triclinic C2H7N11 [P-1, no. 2] | r2SCAN+rVV10 | hole mass mh at 3 degrees from [1−10]: 49 m_0
tetragonal Au4Mg3Zn [P4/mmm, no. 123] | r²SCAN | mean Mg Bader volume: 5.6 Å3 | mean Au Bader volume: 26.8 Å3 | mean Zn Bader volume: 12.0 Å3
monoclinic GaGeNSr2 [P2_1/m, no. 11] | r²SCAN | Ga 4s PDOS per atom integrated over occupied states: 1.1 | occupied Ga 4s band center relative to the valence band maximum: -7.06 eV | Ga 4p PDOS per atom integrated over occupied states: 1.9 | occupied Ga 4p band center relative to the valence band maximum: -3.57 eV | Ge 4s PDOS per atom integrated over occupied states: 1.5 | occupied Ge 4s band center relative to the valence band maximum: -8.08 eV
tetragonal Mg4PdSn3 [P4/mmm, no. 123] | r²SCAN | mean Bader charge on magnesium atoms: 1.51 e | mean Bader charge on palladium atoms: -1.98 e | mean Bader charge on tin atoms: -1.36 e
orthorhombic O7OsPr3 [Cmcm, no. 63] | r²SCAN | Néel temperature excluding 4f moments: 50 K | MFA critical temperature neglecting the 4f magnetic moments: 211 K | Curie-Weiss temperature ΘCW (4f moments not included): -195 K
tetragonal Ge3InLa2Ni4 [P-4m2, no. 115] | r²SCAN | La 5d PDOS per atom integrated over occupied states: 2.2 | barycentre of the filled part of the La 5d band referenced to the Fermi energy: -2.65 eV | La 4f PDOS per atom integrated over occupied states: 0.2 | barycentre of the filled part of the La 4f band referenced to the Fermi energy: -1.77 eV | Ni 3d PDOS per atom integrated over occupied states: 8.9 | barycentre of the filled part of the Ni 3d band referenced to the Fermi energy: -1.84 eV
orthorhombic CuH3IO6·H2O [P2_12_12_1, no. 19] | r2SCAN+rVV10 shifted to the HSE06 gap | optical absorption edge at 1 μm⁻¹ (direct transitions only): 3.88 eV | calculated excess of the optical onset over the energy gap: 0.02 eV | optical absorption edge at 10 μm⁻¹ (direct transitions only): 4.40 eV | α_dir(589 nm): 0.00 per μm | ideal solar cell efficiency for a 0.5 μm thick absorber with direct absorption only: 0.1 %
tetragonal AlGa5Y2 [I4/mmm, no. 139] | r²SCAN | Y 4d PDOS per atom integrated over occupied states: 2.5 | barycentre of the filled part of the Y 4d band referenced to the Fermi energy: -2.64 eV | Ga 4s PDOS per atom integrated over occupied states: 1.1 | barycentre of the filled part of the Ga 4s band referenced to the Fermi energy: -6.16 eV | Ga 4p PDOS per atom integrated over occupied states: 1.9 | barycentre of the filled part of the Ga 4p band referenced to the Fermi energy: -3.21 eV